SrSnCl$_4$ (space group Pmc2$_1$, No. 26) | r2SCAN+rVV10 | formation enthalpy -2.06 eV atom⁻¹